Simulation summary

Q: What does LAK give for ZrTa2C3 [P-3m1]?
A: The formation energy from the elements is -0.81 eV per atom.

Q: What does r2SCAN meta-GGA give for Li₅Zn₂ [No. 166]?
A: The formation energy from the elements is -0.10 eV per atom.

Task: estimate the DFT-LDA result for KLaTe₂ [No. 166].
Answer: formation energy from the elements -1.46 eV per atom

Task: estimate the r2SCAN meta-GGA result for CaPt₅ [No. 191].
Answer: formation energy from the elements -0.59 eV per atom